DFT results

Q: What does DFT-PBE give for tetragonal Hg₂SnSe₂Te in I4/mmm?
A: The N(E) within ~0.2 eV of EF is 0.289 states/eV per atom.

Q: What does PBE+D3(BJ) give for trigonal TaMoS₃Se in P3m1?
A: The N(E) within ~0.2 eV of EF is 0.410 states/eV per atom.

Task: estimate the DFT (LDA) result for L12 LaPd3 in Pm-3m.
Answer: N(E) within ~0.2 eV of EF 0.229 states/eV per atom, mean Fermi speed 7.683 10⁵ m/s, shear modulus (VRH average) 58.02 GPa, Young's modulus (Voigt–Reuss–Hill average) 153.6 GPa, C11 214.1 GPa and C12 111.1 GPa

Q: What does optB88-vdW give for monoclinic HfPtSe₂Te₂ in Pm?
A: The N(E) within ~0.2 eV of EF is 0.190 states/eV per atom.

Q: What does r2SCAN+D3(BJ) give for trigonal HfZrSe₃Te in P3m1 (+0.5% biaxial strain in the (0001) plane)?
A: The N(E) within ~0.2 eV of EF is 0.121 states/eV per atom, the strain energy is 0.499 meV/atom and the mean in-plane stress (negative in compression) is 0.615 GPa.

Task: estimate the DFT-PBEsol result for hexagonal manganese arsenide (MnAs) in P6₃/mmc (started as P63/mmc).
Answer: N(E) within ~0.2 eV of EF 0.711 states/eV per atom, mean Fermi speed 3.598 10⁵ m/s, spin polarisation of the electronic states near the Fermi level -13.44 %, maximum site-projected spin moment 2.464 μB and relative energy vs. the Pnma polymorph 96.04 meV/atom
In experiments on it, the ordered moment is 2.7 μB (NiAs type, powder, for Mn, 293 K, magnetic form factor extrapolated to zero scattering vector, neutron diffraction).

Task: estimate the DFT (LDA) result for trigonal intermetallic Fe₃Co₂Pt in P-3m1 (on the lattice of Fe3Co2Ni).
Answer: N(E) within ~0.2 eV of EF 1.343 states/eV per atom, spin polarisation of the electronic states near the Fermi level 40.41 % and maximum site-projected spin moment 1.905 μB

Q: What does DFT-PBEsol give for trigonal CaMn₂SbBi in P3m1 (+0.8% uniaxial strain along [11-20]) (remark: doubtful)?
A: The N(E) within ~0.2 eV of EF is 0.316 states/eV per atom.